Simulation summary

formula & space group & system & functional & remark & mean rate of pure mass-difference scattering of phonons by defects at 2 THz [ns⁻¹] & mean rate of pure mass-difference scattering of phonons by defects at 3 THz [ns⁻¹] & mean rate of pure mass-difference scattering of phonons by defects at 4 THz [ns⁻¹] & mean rate of pure mass-difference scattering of phonons by defects at 6 THz [ns⁻¹] & mean rate of pure mass-difference scattering of phonons by defects at 8 THz [ns⁻¹] & mean rate of pure mass-difference scattering of phonons by defects at 12 THz [ns⁻¹] \\
\hline
3C-silicon carbide & #216 & zirconium replacing carbon (Zr_C), neutral, Zr relaxed off the site, like an interstitial beside a vacancy, 1e20 defects/cm³ & r2SCAN + T-matrix and Boltzmann transport & this method missed its lab check & 0.63 & 4.5 & 26 & 340 & 100 & 67 \\